DFT results

crystal & case & theory & remark & result \\
\hline
α-cristobalite SiO2(101) slab with 4.9 single Si–OH groups per square nanometer of surface & reaction O-H* + SiHMe(OEt)2 → O-SiHMe(OEt)* + EtOH (first ligand exchange), cell area 1.63 nm² & transition-state theory on HSE06-D3(BJ)//r²SCAN+rVV10 with a ωB97M-V cluster correction & r2SCAN+rVV10 missed its lab check on barriers & log10 k for the surface reaction of the adsorbed reactant (k in s⁻¹, 100 °C) -3.0; log10 k for the surface reaction of the adsorbed reactant (k in s⁻¹, 200 °C) 0.3; log10 k for the surface reaction of the adsorbed reactant (k in s⁻¹, 300 °C) 2.5; log10 k for the surface reaction of the adsorbed reactant (k in s⁻¹, 400 °C) 4.0 \\
H-passivated InN(000-1) & reaction SiH2(g) + H* → SiH3* (insertion in a surface bond) at a surface N atom, H coverage of 3/4 monolayer, surface supercell of 1.30 nm² & transition-state theory on RPBE//r²SCAN+rVV10 & not checked against measurements; a higher saddle may lie on the way; a lower path may exist & log10 k (s⁻¹) for barrier crossing from the adsorbed state, 400 °C -12.0; log10 k (s⁻¹) for barrier crossing from the adsorbed state, 550 °C -7.3; log10 k (s⁻¹) for barrier crossing from the adsorbed state, 700 °C -4.0 \\